First-principles data

Formula & Case & Theory & Remark & Result \\
\hline
the reaction AlH2(N(CH3)2)* → AlH(N(CH3)2)* + H* on Al-terminated Al3Ti(110) & - & harmonic transition-state theory on RPBE//rev-vdW-DF2 & - & decadic logarithm of the forward rate coefficient in s⁻¹ at 200 °C 9.5; decadic logarithm of the forward rate coefficient in s⁻¹ at 300 °C 10.2; decadic logarithm of the forward rate coefficient in s⁻¹ at 400 °C 10.7; 300 °C reverse rate constant per site at unit coverages, log10(k/s⁻¹) 10.8; log10 of the reactive sticking coefficient at 300 °C 0.0 \\
melt-quenched amorphous InGaZnO$_{4}$ (quench rate 270 K/ps) & O atom (bonded to 3 In and 1 Zn; 3.04 Å from the defect) at an O vacancy holding one H (charge +1; as H on metal; the missing O was bonded to 2 In, 1 Ga and 1 Zn; nearest metals Ga at 1.8 Å, In at 2.2 Å, In at 2.3 Å, Zn at 2.4 Å and In at 3.6 Å) & HSE06 on r2SCAN geometries & such values missed their lab check; a learned potential made the glass & C_Q (e²qQ/h) of ¹⁷O 3.73 MHz \\